Within r²SCANh, lead sulfate (PbSO<sub>4</sub>) (space group I-42m, no. 121) is found to have a magnetic moment per atom of 0.00 Bohr magnetons per atom.